First-principles data

compound & space group & theory & CIELAB lightness L* & CIELAB a* & colour coordinate b* & CIELAB chroma C* \\
\hline
cubic Fe$_{15}$Pd & Pm$\bar{3}$m, cubic & r2SCAN & 78 & 0.00 & 4 & 4 \\